compound; space group; case; functional; remark; result
a-In–Ga–Zn–O with cation ratio In:Ga:Zn = 10:1:1; -; "O atom (bonded to 4 In; 2.93 Å from the defect) at an O vacancy holding one H (charge +1; as H on metal; the missing O was bonded to 4 In; nearest metals In at 2.1 Å, In at 2.1 Å, In at 2.5 Å, In at 2.9 Å and Zn at 3.7 Å)"; r2SCAN; "not checked against measurements; a learned potential made the glass; without the cell's charged background, about 0.2 eV higher per unit of positive charge; with the core hole its sign may differ"; "initial-state O 1s binding-energy shift (relative to its element's mean in the defect-free film) -0.34 eV; initial-state O 1s binding-energy shift (relative to the same atom without the defect) 0.14 eV"
tetragonal TiSrO3; I4/mcm, #140; Zn replacing Ti, charge -1, spin 1/2, about C1 symmetry, nucleus: O with 2 Ti at 1.89 to 2.08 Å and 3 Sr at 2.70 to 2.79 Å, 5.1 Å from the atom with the most spin; DD-PBE0 on HSE06 geometries; "this charge is never the stable one; some of the distortion may be the host's own; the sign means little, as η is near 1"; quadrupole coupling eQVzz/h of ¹⁷O 1.13 MHz
m-ZrO2; -; Sc replacing Zr adjacent to Cl replacing O, charge -1, spin 1/2, on the O site with 3 Zr at a mean 2.09 Å, about C1 symmetry, nucleus: Zr with 7 O at 2.05 to 2.30 Å, 3.29 Å from the atom with the most spin; HSE06; not checked against measurements; "quadrupole coupling eQVzz/h of ⁹¹Zr -21.3 MHz; field-gradient asymmetry η 0.39"
gas-phase ligand exchange Ti(N(CH3)2)3Cp + Al(CH3)3 → Ti(N(CH3)2)2(CH3)Cp + Al(N(CH3)2)(CH3)2; -; -; PBE0-D3(BJ)//ωB97X-D3(BJ); "not checked against measurements; the saddle lies below the separated products"; activation enthalpy at 298 K (from separated reactants, singlet path) -4.8 kJ/mol
amorphous InGaZnO4 of low density (5.24 g/cm³); -; "Ga atom (bonded to 4 O; 3.40 Å from the defect) at an O vacancy with one H 2.5 Å away (charge -1; as H on metal; the missing O was bonded to 2 In and 2 Zn; the metals nearest to the vacant site are In at 1.7 Å, Zn at 1.8 Å, In at 2.1 Å, Zn at 2.3 Å and Ga at 3.4 Å)"; HSE06 on r2SCAN geometries; "such values missed their lab check; a learned potential made the glass; it may ionize in a larger cell; metals trap two of the electrons, and in HSE06 such forms are almost never as stable as charge +1"; quadrupole coupling C_Q of ⁷¹Ga 24.8 MHz
near-interface V_Al, SiO2 on the polar faces of Al0.25Ga0.75N; -; 5.9 Å into the Al0.25Ga0.75N from interface 1, the metal face, (0001), of Al0.25Ga0.75N against SiO2, at a site bonded to 4 N; HISS; "one site in one model; the defect moves or rebonds away from this site; not converged with the cell's size; an unsure charge correction; a broken-symmetry spin state; the same calculation in HSE06 missed its lab check"; effective correlation energy U (charge +2) -0.29 eV
a-Ga-Zn-O (cation ratio Ga:Zn = 5:1); -; "O atom (neighbours Ga at 1.77 Å (which has 4 O), Ga at 1.79 Å (4 O); 2.09 Å from the defect) at an O vacancy (charge +2; the missing O was bonded to 3 Ga; nearest metals Ga at 1.6 Å, Ga at 2.2 Å, Ga at 2.6 Å, Ga at 3.3 Å and Ga at 3.4 Å)"; r2SCAN ΔSCF; "not checked against measurements; a learned potential made the glass; includes a lasting rearrangement of the glass; without the cell's charged background, about 0.2 eV higher per unit of positive charge"; core-level O 1s binding-energy shift (relative to its element's mean in the defect-free film) -0.17 eV
alpha-Al2O3; R-3c, #167; La replacing Al adjacent to Cl replacing O, charge 0, spin 1/2, about C1 symmetry, nucleus: Al with 6 O at 1.80 to 2.03 Å, 4.9 Å from the atom with the most spin; PBEsol on HSE06 geometries; this charge is never the stable one; "quadrupole coupling eQVzz/h of ²⁷Al -5.38 MHz; net spin on the atom (in its Voronoi cell) 0.009 electrons"
clean (10-10) surface of GaN; -; "C atom (bonded to 3 H and Pt; C-Pt 2.07 Å) of intact adsorbed Pt(MeCp)Me3, coverage 1.01 per nm²"; r2SCAN ΔSCF on r2SCAN+rVV10 geometries; "its lab check passed, but had no case like this; partly dissociated, with a bond stretched by over 18%; at best metastable, as a reacted form is lower"; core-level C 1s binding energy (from the vacuum level of the adsorbate-free surface, calibrated to one measured line) 289.33 eV
Ga2O3; C2/m, #12; cleavage fracture on (010) planes, β-gallia-type structure, axes b < c < a, β = 104°, cut between atomic planes 1.52 Å apart, with Ga and O outermost on both sides; r2SCAN; -; "rigid separation energy (at a rigid opening of 0.15 Å) 0.200 J/m²; rigid separation energy (at a rigid opening of 0.3 Å) 0.665 J/m²; rigid separation energy (at a rigid opening of 0.45 Å) 1.237 J/m²; rigid separation energy (at a rigid opening of 0.6 Å) 1.820 J/m²; rigid separation energy (at a rigid opening of 0.8 Å) 2.530 J/m²; rigid separation energy (at a rigid opening of 1.05 Å) 3.249 J/m²"
monoclinic HfO2 (011) twin boundary, N on O site; -; charge -1, one solute atom per 1.13 nm²; PBEsol; "not checked against measurements; no finite-size charge correction; the two grains differ in potential"; segregation energy from a substitutional site in bulk HfO2 (negative if bound) (most stable site) -0.53 eV
Mo((CH3)3CN)2(N(CH3)2)2* → Mo((CH3)3CN)2(N(CH3)2)* + N(CH3)2* on Mo(110) with 4.6 CO/nm² preadsorbed; -; 1.75 nm² cell; harmonic transition-state theory on RPBE//rev-vdW-DF2; "any barrier to entering the layer is left out; may be too fast, as any rise to the separated fragments isn't counted"; log10 of the reaction probability per collision from the gas (300 °C, if the layer doesn't block it) -15.5